We ran r2SCAN on the (103) surface of TlPO3 (P-421c) and found that its surface energy is 0.2 J/m2. When the (112) surface of CaCuO2 (P4/mmm) is calculated with r2SCAN, the surface energy is 1.1 J/m2. When a (0001) slab of Ni20As17Te8 (P-3m1, #164) (without spin polarization) is calculated with r2SCAN, the surface energy is 0.1 J/m2. When a (11-20) slab of barium copper silicide (BaCu2Si) (P63/mmc, #194) is calculated with r2SCAN, the surface energy is 0.8 J/m2. We ran r2SCAN+rVV10 on the (110) surface of RhBi4 (Ia-3d) and found that its surface energy is 0.6 J/m2. We ran r2SCAN on the (001) surface of Mg5Ag9 (Pmma) and found that its surface energy is 0.9 J/m2. We ran r2SCAN on a (0001) slab of La2(O2)3 (R-3c, #167) and found that its surface energy is 0.9 J/m2. When a (10-10) slab of Ti3TaO3N (P-62m, #189) is calculated with r2SCAN, the surface energy is 2.1 J/m2.